First-principles data

We ran r²SCAN+rVV10 on Cd2I3 in P-3m1 and found that its magnetic moment is 0.0 μ_B/atom.
When NbTc2As in Fm-3m is calculated with r2SCAN, the magnetic moment is 0.0 μ_B/atom.
When YCBr in C2/m, #12 is calculated with r²SCAN+D4, the magnetic moment is 0.0 μ_B/atom.
When Pd4PtSnP in P4/nmm, #129 is calculated with r2SCAN, the magnetic moment is 0.0 μ_B/atom.
When In2HfI6 in P21/c, #14 is calculated with r²SCAN+rVV10, the magnetic moment is 0.0 μ_B/atom.
When SrSnS2 in P21/c, #14 is calculated with r²SCAN+rVV10, the magnetic moment is 0.0 μ_B/atom.
We ran r2SCAN on UFe2Ge2 in I4/mmm, #139 and found that its magnetic moment is 0.5 μ_B/atom.
When GdCuO2 in R-3m is calculated with r2SCAN, the magnetic moment is 0.0 μ_B/atom.
We ran r2SCAN on La3Ni7B2 in R-3m and found that its magnetic moment is 0.0 μ_B/atom.
When TbRhSi3 in I4mm is calculated with r2SCAN (remark: 4f moments left out), the magnetic moment is 0.0 μ_B/atom.
We ran HSE06+D3 on ScGaN2 in R3m, #160 and found that its magnetic moment is 0.0 μ_B/atom.
We ran r²SCAN+rVV10 on CdP2H6I2 in C2/m, #12 and found that its magnetic moment is 0.0 μ_B/atom.
We ran r2SCAN on RbSiF5 in Pnma, #62 and found that its magnetic moment is 0.0 μ_B/atom.
When LiSrF3 in Pm-3m, #221 is calculated with r2SCAN, the magnetic moment is 0.0 μ_B/atom.
When RbLuS2 in R-3m, #166 is calculated with r2SCAN, the magnetic moment is 0.0 μ_B/atom.
We ran HSE06+D3 on ScOCl in P4/nmm, #129 and found that its magnetic moment is 0.0 μ_B/atom.
We ran r2SCAN on HfNF in Pmmn, #59 and found that its magnetic moment is 0.0 μ_B/atom.
When Fe2TiSi in Fm-3m, #225 is calculated with r²SCAN+rVV10, the magnetic moment is 0.0 μ_B/atom.
When Ba3MgAl8 in Pmm2, #25 is calculated with r2SCAN, the magnetic moment is 0.0 μ_B/atom.
We ran r2SCAN on LaErAl4 in P6/mmm, #191 (remark: 4f moments left out) and found that its magnetic moment is 0.0 μ_B/atom.
When HfNb4Sb3Te in Cm, #8 is calculated with r2SCAN, the magnetic moment is 0.0 μ_B/atom.
We ran r²SCAN+rVV10 on KSnCl3 in Cmc21, #36 and found that its magnetic moment is 0.0 μ_B/atom.
We ran r²SCAN+D4 on RhSiTe in P-3m1, #164 and found that its magnetic moment is 0.0 μ_B/atom.
When Hf5CuGe3 in P63/mcm, #193 is calculated with r2SCAN, the magnetic moment is 0.0 μ_B/atom.